First-principles data

MoSi2 (C11b) (211) twin boundary with Mo on Si sites, substituting on the most open Si site, one antisite atom per 0.85 nm²
functional: r2SCAN meta-GGA
remark: not checked against measurements
E_seg relative to a substitutional site in bulk MoSi2 (negative if bound): -3.14 eV